When the gas-phase reaction [Mg(OMe)2]2 → 2 Mg(OMe)2 is calculated with CCSD(T)//PBE0-D3(BJ) (remark: not checked against measurements), the dissociation enthalpy at 298 K is 282.3 kJ/mol.

We ran harmonic transition-state theory on rev-vdW-DF2 on CH2C* + O* → CHC* + OH* on Pt(111) (remark: this method missed its lab check on barriers) and found that its log10 of the forward rate constant in s⁻¹ (200 °C, per site at unit coverages) is -0.9, its log10 of the forward rate constant in s⁻¹ (300 °C, per site at unit coverages) is 1.6, its log10 of the forward rate constant in s⁻¹ (400 °C, per site at unit coverages) is 3.3 and its log10 of the backward rate constant in s⁻¹ (300 °C, per site at unit coverages) is 8.4.

When the reaction CH3NH2* → CH3NH* + H* on N/Ti-terminated TiN(100) is calculated with r2SCAN+rVV10//rev-vdW-DF2 (remark: not checked against measurements), the reaction energy (each species adsorbed separately) is 0.56 eV.

We ran LDA on r2SCAN+rVV10 geometries on a shorted capacitor of polar (Pca21) Hf0.5Zr0.5O2 (001) between Ta-ended TaN(111) electrodes (8 cation planes thick, ordered alloy, rock-salt TaN strained to fit the film, abrupt single-domain model, polarization counted from cubic fluorite) (remark: not checked against measurements; an electrode reconstructed) and found that its out-of-plane electric field in the film (negative if it opposes the polarization) is 3.3 MV/cm.